Computed values

- ordered Mg0.75Cd0.25O (Pm-3m), +1% equibiaxial strain in (001): DFT (r2SCAN) calculated electronic band gap 1.70 eV